Sc2TiB6 (10-10) surface (space group P6/mmm), 18.5 Å film / TM (remark: doubtful: it includes the strain energy of another functional's geometry) / surface energy per unit area: 3.35 J/m^2
SrLaAgSTe2 (010) surface (space group Cmcm), 7.2 Å film / HISS / calculated minimum direct energy gap: 2.192 eV
Au2Cu (001) surface (space group I4/mmm), 5.7 Å film / HSE06 (remark: doubtful: it includes the strain energy of another functional's geometry) / surface energy per unit area: 0.77 J/m^2
NbCoAl5 (space group P4/mmm), point defect Nb_Co^0, 28-atom cell, from the pure elements / PBEsol / formation enthalpy: 3.51 eV
U2N2Te (space group I4/mmm) / HSE06 (remark: doubtful: it includes the strain energy of another functional's geometry) / E_form: -1.79 eV/atom
CaBiO2Cl (space group P21/m), (010) surface, 4.1 Å film / LDA / ionization potential: 6.56 eV
YScAuAg (110) surface (space group F-43m), 9.8 Å film / mBEEF / work function φ: 3.47 eV
Cd2HgS2Se (space group Cmc2_1) / HSE06 / E_form: -0.61 eV/atom